First-principles data

- In5Ge, (010) slab, thickness of about 8 Å, with substitution of the outermost In by Sn: SG4 (remark: doubtful) work function φ 3.66 eV
- HfMn2P2, (100) slab, thickness ≈ 8 Å, indices referred to the ordered cell: DFT (PBEsol) work function φ 4.50 eV
- TaNiP [No. 62], (010) surface plane, d_slab = 7.1 Å: DFT (PBEsol) work function φ 4.58 eV
- SrGa6 [P4/nbm], (101) surface, 4.8 Å film: DFT (PBEsol) (remark: doubtful: the cells may differ in a second way, such as a distortion that only some of them made, so their differences needn't come from the stated change) work function φ 3.27 eV
- LaAu, (001) slab, with a thickness of about 9 Å: v2-sregTM work function φ 2.92 eV
- Ba4Ag2N, (010) slab, about 12 Å thick, orientation given in the ordered crystal's axes, with lead in place of the outermost barium: DFT (r2SCAN) work function φ 2.90 eV
- Ta4W3Mo4 [C2/m], (110) surface, 8.9 Å film: hybrid DFT (HSE06) work function φ 4.56 eV
- Mg4In5Ga, (001) slab, thickness ≈ 14 Å, indices referred to the ordered cell: DFT-LDA work function φ 4.05 eV
- Co3Ni2Si5 [No. 123], (110) surface plane, d_slab = 7.9 Å: HISS work function φ 4.90 eV
- SrCaAg2 [No. 123], (110) surface plane, d_slab = 8.0 Å: HLE17 work function φ 2.93 eV
- D019 Ni3Sn, (10-10) surface plane, d_slab = 4.5 Å: WC (remark: doubtful) work function φ 4.55 eV
- VW3Cr4 [No. 123], (110) surface plane, d_slab = 10.5 Å: DFT (r2SCAN) work function φ 4.83 eV
- Pt4In, (100) slab, t_film ≈ 9 Å, surface ∥ parent {310}_cubic: DFT (r2SCAN) work function φ 5.01 eV
- Hf2TaSn2Se10 [No. 12], 2D slab, 1-layer: DFT (r2SCAN) work function φ 5.48 eV
- half-Heusler MgCuSb [F-43m], (110) surface, 4.4 Å film: DFT (r2SCAN) work function φ 3.73 eV
- TiMo [No. 59], (100) surface plane, d_slab = 11.1 Å: DFT (r2SCAN) work function φ 4.47 eV
- MgZn2O3, (10-10) slab, t_film ≈ 10 Å, surface ∥ parent {211}_cubic: DFT-LDA work function φ 5.53 eV
- Ta6WMo [No. 139], (100) surface plane, d_slab = 11.4 Å: r2SCAN+SOC work function φ 4.81 eV
- Fe2Al, (0001) slab, t_film ≈ 10 Å, surface ∥ parent {111}_cubic: WC work function φ 3.58 eV
- GdPt2In [No. 194], (10-10) surface plane, d_slab = 7.9 Å: DFT (r2SCAN) work function φ 3.83 eV
- Au6Ag2Ge [Cmmm], (010) surface, 7.0 Å film: hybrid DFT (HSE06) work function φ 4.82 eV
- Pt2Al3, (11-20) slab, thickness of about 8 Å, with substitution of the outermost Al by Cu: DFT (r2SCAN) (remark: doubtful) work function φ 4.65 eV
- V5GaAl2 [No. 139], (100) surface plane, d_slab = 3.7 Å: DFT (PBEsol) work function φ 4.43 eV
- Nb2Mo2CN3 [No. 10], (110) surface plane, d_slab = 10.2 Å: hybrid DFT (HSE06) work function φ 3.69 eV
- Ba3Zn2Ge4, (110) slab, about 8 Å thick, orientation given in the ordered crystal's axes, with mercury in place of the outermost zinc: HSE12s work function φ 3.01 eV
- PdNi, (001) film, about 9 Å thick ({311} on the underlying cubic axes), with Cu for the outermost Pd: DFT (PBEsol) work function φ 4.81 eV
- Au2Cu2Sn3Bi [No. 156], (11-20) surface plane, d_slab = 6.4 Å: DFT (PBEsol) work function φ 4.37 eV
- Ba2YOsO6 [No. 225], (110) surface plane, d_slab = 8.8 Å: DFT (PBEsol) (remark: not the ground state; doubtful) work function φ 3.30 eV
- Mg2Ir2Si [P4/mbm], (100) surface, 12.2 Å film: DFT (PBEsol) work function φ 4.09 eV
- Pt2Cu [No. 63], (100) surface plane, d_slab = 3.8 Å: DFT (PBEsol) work function φ 5.31 eV
- SrNi5P2 [No. 71], (010) surface plane, d_slab = 12.9 Å: DFT (PBEsol) work function φ 3.69 eV
- Y3Ir2NiAl3 [No. 189], (10-10) surface plane, d_slab = 12.0 Å: DFT (PBEsol) work function φ 3.14 eV